First-principles data

- amorphous phase of In-Ga-Zn-O with 2:1:2 cation stoichiometry, In atom (bonded to 4 O; to 5 O without the defect; 2.30 Å from the defect) at an O vacancy (charge +2; the missing O was bonded to 2 In and 1 Zn; nearest metals In at 2.2 Å, In at 2.3 Å, Zn at 2.5 Å, Zn at 2.9 Å and Ga at 3.5 Å): r²SCAN (remark: not checked against measurements; a learned potential made the glass; without the cell's charged background, about 0.2 eV higher per unit of positive charge; with the core hole its sign may differ) In 1s BE shift (initial state only) vs. mean In BE of the defect-free film 0.33 eV, initial-state ΔBE(In 1s) vs. the same atom without the defect 1.06 eV
- amorphous InGaZnO4 surface carrying 6.9 × 10¹⁴ OH/cm², band of the Ga-O stretch of O bonded to Ga and Mo (mixed with the Mo-O stretch of O bonded to Ga and Mo; one mode per cell) at the reacting site after the step O-H* + MoO2Cl2 → O-MoO2Cl* + HCl, 1.2 nm² supercell: rev-vdW-DF2 (remark: one small patch, and a learned potential made the glass; the product may have lower forms) mean length of the bonds involved in the stretch 1.840 angstrom
- α-Al2O3 (R-3c), Si on Al's site next to interstitial O, charge +1, C1 symmetry, atom: the defect's Si, with 6 O as neighbours: r²SCAN highest local vibrational mode (LVM) frequency with only this atom allowed to move 743 cm-1, Einstein-oscillator wavenumber ν̃_E for one atom vibrating along its second-stiffest axis in an otherwise rigid lattice 481 cm-1, single-atom vibrational frequency in the softest direction with all other atoms frozen 474 cm-1
- Al(C2H5)I adsorbed on Al/Cu-terminated η2-CuAl(001) (axes b < c < a): rev-vdW-DF2 Al–I bond length in the adsorbate 2.71 angstrom
- wurtzite gallium nitride (No. 186), Ag in an interstitial position, charge +2, spin 1/2, about Cs symmetry, nucleus: Ga with 4 N at 1.90 to 2.01 Å and 1 Ag at 2.57 Å, 2.01 Å from the atom with the most spin, mean of 2 alike: DD-PBE0 on HSE06 geometries e²qQ/h for ⁶⁹Ga -29.7 MHz, Voronoi spin population of the atom -0.006 electrons
- bare anatase TiO2(101), reaction Ti(tfac)4* + 4 H* (on O) → Ti vacancy holding 4 H + Ti(tfac)4(g) (tfac = trifluoroacetylacetonate) at a top Ti atom (originally bonded to 5 O), surface unit cell of 1.55 nm²: HSE06-D3(BJ)//r²SCAN+rVV10 (remark: not checked against measurements; a state may be metastable; crowded by its periodic images) energy to desorb the etch product 3.66 eV
- silicon-I, defect pair of Cr in an interstitial position and substitutional Zn, overall spin moment 3 μB when the defect charge is +1, 4 μB when it is 0: r²SCAN + one-dimensional multiphonon theory with HSE06 coupling (remark: from an extrapolated curve; other routes probably dominate; depends on where the coupling is taken; such values missed their lab check badly, and real capture can be far faster) direct multiphonon hole capture cross-section at 300 K, charge state 0 4.4e-18 cm²
- an O vacancy near the interface of SiO2 on Si(110), 4.3 Å into the amorphous SiO2 from interface 1, at a site bonded to 2 Si: HSE06 (remark: one site in one model; one charge is only metastable; this method missed its lab check) +2/0 CTL referenced to the VBM of amorphous SiO2 2.22 eV, separation between the amorphous SiO2 conduction-band edge and the +2/0 trap level, E_C − E_t 5.26 eV, E_t − E_v (+1/0), Si -2.37 eV, thermodynamic transition level (+1/0), energy below the conduction band minimum of Si 3.50 eV, +1/0 CTL referenced to the VBM of amorphous SiO2 1.17 eV, separation between the amorphous SiO2 conduction-band edge and the +1/0 trap level, E_C − E_t 6.30 eV
- regular Si–N bond, near-interface, Si3N4 on Al0.25Ga0.75N polar faces, 1.1 Å into the amorphous Si3N4 from interface 2, the N face, (000-1), of Al0.25Ga0.75N against Si3N4, total charge 0, reaction: Si-N + H2O → Si-OH + H-N: HISS + transition-state theory with a kT/h prefactor (remark: one path at one site in one model; the bonds that change differ from those named; an end point may not be fully relaxed; may include a change elsewhere in the stack; more than one step, with one saddle converged; not checked against measurements) log10 of the zero-point-energy-corrected forward reaction frequency in Hz (s⁻¹) at 125 °C -11.0, log10 of the zero-point-energy-corrected forward reaction frequency in Hz (s⁻¹) at 400 °C -1.0
- a free-standing (010) film of 6 cation layers cut from polar orthorhombic (Pca21) Hf0.5Zr0.5O2, polar axis c, Hf and Zr in alternate planes, at -3% biaxial strain, bare: r²SCAN+rVV10 (remark: this method missed its lab check; it may have no barrier to the lower form; only metastable) cation layer 2–3 spacing change vs. bulk (layer 1 at surface, avg. of both sides) 0.0 %, cation layer 3–4 spacing change vs. bulk (layer 1 at surface, avg. of both sides) 0.1 %
- In(CH3)3 + GeH4 → InH(CH3)2 + GeH3CH3 TS (ligand exchange, gas phase), singlet pathway: ωB97X-D3(BJ) bond-forming Ge···C distance 2.36 angstrom, Mayer bond index for the forming Ge-C bond 0.53
- orthorhombic nickel monosilicide (NiSi) (No. 62), diffusion of interstitial O: RPBE on rescaled r²SCAN geometries (remark: not checked against measurements) migration barrier for 3D diffusion without ZPE correction 0.84 eV, migration energy E_m for three-dimensional diffusion including r2SCAN ZPE 0.81 eV
- a single W adatom on Ta(110) with Mg in a quarter of its top layer: transition-state theory on PBEsol with r²SCAN+rVV10's prefactor (remark: not checked against measurements; the adatom is metastable, as it's lower once it enters or rearranges the surface; the added element's arrangement is assumed) rate constant k_hop(25 °C) per path, easiest direction 2.8e-19 s⁻¹, rate constant k_hop(100 °C) per path, easiest direction 5e-13 s⁻¹, rate constant k_hop(250 °C) per path, easiest direction 6.8e-06 s⁻¹, rate constant k_hop(400 °C) per path, easiest direction 0.060 s⁻¹
- nitrogen incorporated in place of oxygen in an amorphous Ga-Zn-O network (Ga-to-Zn ratio of 5 to 1), mean of 8 sites, 3 Ga neighbours of the replaced O: HSE06 (remark: a learned potential made the glass; not checked against measurements, and a related check on crystals missed) energy of the oxygen vacancy filling reaction with half a molecule of N2 (defect charge 0 unfilled and -1 filled, Fermi level at the conduction band minimum, negative if favoured) -0.78 eV
- WH3Cl3 + SiH4 → WH4Cl2 + SiH3Cl TS (ligand exchange, gas phase), singlet pathway: ωB97X-D3(BJ) bond-breaking W···Cl distance 2.41 angstrom, MBO(W–Cl) for the breaking bond 0.64, bond-breaking Si···H distance 1.72 angstrom, MBO(Si–H) for the breaking bond 0.38, bond-forming W···H distance 1.76 angstrom, Mayer bond index for the forming W-H bond 0.51
- MoSi2(110) surface step CH3Br(a) → CH3(a) + Br(a) (tetragonal phase, Mo/Si-terminated): r²SCAN+rVV10//rev-vdW-DF2 (remark: the same calculation in rev-vdW-DF2 missed its lab check) E_TS − E_IS, with the adsorbed reactant as initial state 0.90 eV, apparent activation barrier, referenced to the gas-phase reactant 0.02 eV